Calculated properties

At the SevenNet-0 (machine-learned potential) level, AlIn₃BP₅ (#8) (remark: doubtful: the cell and its end members may not have kept one structure) shows a mixing energy relative to In₄BP₅ and Al₄BP₅ in the Cm structure of -1.193 meV/atom.

According to rSCAN, Al3InBP5 (Cm) (remark: doubtful: it includes the strain energy of another functional's geometry) has a mixing energy relative to In₄BP₅ and Al₄BP₅ in the Cm structure of 5.903 meV/atom.